DFT results

Compound & Space group & System & Theory & Remark & Work function [eV] & lab value \\
\hline
niobium disulfide (NbS2) & P63/mmc, hexagonal & freestanding sheet, 2 layers thick & LDA & - & 6.35 & - \\
tetragonal molybdenum monoboride & - & (1 1 0) surface, 5.5 Å slab & LDA & - & 5.23 & - \\
actinium (Ac) & - & (110) surface slab, ~10 Å thick, outermost Ac replaced by Y & PBEsol & - & 3.14 & - \\
NbMoN2 & P-6m2 & (11-20) surface, 4.3 Å film & r2SCAN & - & 3.80 & - \\
LaCuO3 & R-3c, rhombohedral & (11-20) surface, 8.2 Å slab & PBEsol & - & 6.09 & - \\
copper (Cu) & Fm-3m, cubic & (1 1 0) surface, 7.6 Å slab & PBEsol & - & 4.58 & work function = 4.48 eV (fcc, single crystal, (110) face, photoemission) \\
Pd2Si & P-62m & (10-10) surface, 11.2 Å film & revPBE & - & 4.46 & Pd2Si (P-62m): work function = 5.1 eV \\
Sb4SSe2Te3 & - & Bi_Se (6-fold site) in a sheet, site fraction 1/4 & PBEsol & doubtful & 5.18 & - \\
PbSnGeTe4 & R3m & sheet, 1 layer & LDA & doubtful & 5.42 & - \\
TiTaCN & R3m, rhombohedral & (11-20) surface, 9.2 Å slab & PBE & - & 3.30 & - \\
AuCu3-type YSn3 & Pm-3m & (111) surface, 13.4 Å film & WC & - & 3.98 & - \\
B2 MgRh & - & (1 1 0) surface, 4.4 Å slab & rVV10 & - & 4.06 & - \\
Co3Ag & Pmmn, orthorhombic & (1 0 0) surface, 6.2 Å slab & PBEsol & - & 5.02 & - \\
PtNiGe2 & Pmn21, orthorhombic & (0 1 0) surface, 16.7 Å slab & RPBE & - & 4.36 & - \\
TaSiAs & P4/nmm, tetragonal & (1 0 0) surface, 5.2 Å slab & LDA & - & 4.75 & - \\
hcp Zn & P63/mmc & (10-11) surface, 8.3 Å film & PBE & - & 4.19 & Zn (P63/mmc): work function = 4.2 eV (photoelectric emission) \\
Ru2Cu3Al5 & C2/m, monoclinic & (1 1 0) surface, 7.9 Å slab & r2SCAN & - & 4.54 & - \\
TaW2 & Fmmm & (001) surface, 20.4 Å film & PW91 & - & 4.48 & - \\
dicobalt phosphide (Co2P) & Pnma, orthorhombic & (0 0 1) surface, 6.5 Å slab & PBEsol & - & 4.93 & - \\
indium bismuthide (InBi) & P4/nmm, tetragonal & (1 0 0) surface, 9.8 Å slab & PBEsol & - & 4.03 & - \\
Sc2Ni2Sn & P4/mbm & (100) surface, 3.5 Å film & r2SCAN & - & 3.21 & - \\
SrPd2Ge2 & I4/mmm & (100) surface, 4.4 Å film & r2SCAN & - & 3.65 & - \\
PdTaNbS6 & Cm, monoclinic & freestanding sheet, 2 layers thick & PBE+D3(BJ) & - & 5.50 & - \\
NbVC & P3m1, trigonal & (11-20) surface, 4.5 Å slab & PBEsol & - & 3.60 & - \\